CoPt4Ni3Si8 (space group Pm)
functional: GGA-PBE
remark: doubtful: the result may have an error that comes from the set-up or the analysis
maximum first-shell Ni–neighbour separation r_max: 2.780 Å

Sc2AlN3 (space group P-3m1), under uniaxial strain of +1.6% in the [0001] direction
functional: GGA-PBEsol
E_strain: 3.553 meV/atom
longitudinal stress in uniaxial tension (+) or compression (−): 7.183 GPa

BaAs2 (space group P6/mmm)
functional: GGA-PBE
ρ: 5.524 g/cm3
mean nearest-neighbor separation: 2.963 Å
lattice parameter a: 4.631 Å
unit-cell edge length c: 4.647 Å
average distance from the As site to its 3 nearest neighbors: 2.674 Å

ZrSn2S6, two-dimensional (2D) nanosheet, in-plane εxx = εyy = +0.5%
functional: GGA-PBE
mean nearest-neighbor separation: 2.586 Å
out-of-plane distance between the outermost atoms: 2.960 Å
smallest first-neighbour distance of zirconium: 2.579 Å
maximum first-shell Zr–neighbour separation r_max: 2.633 Å

SnSi2Ge3 (space group P3m1), +0.5% biaxial strain in the (0001) plane
functional: r²SCAN
strain perpendicular to the (0001) plane: -0.186 %

InI (indium(I) iodide) (space group Cmcm), under uniaxial strain of -0.8% in the [010] direction
functional: r²SCAN
maximum first-shell I–neighbour separation r_max: 3.478 Å
mean transverse strain ε_trans: 0.142 %

PtRu2CoSi4 (space group Pm)
functional: SevenNet-0 (machine-learned potential)
Voigt–Reuss–Hill shear modulus: 57.53 GPa
E_Hill: 157.0 GPa

LaNi2P2 (space group I4/mmm), shear strain of +1.2% between the [110] and [001] directions
functional: GGA-PBE
mean density of states in a window of roughly ±0.2 eV centred on EF: 0.388 states/eV per atom
E_strain: 0.691 meV/atom
shear stress component: 1.186 GPa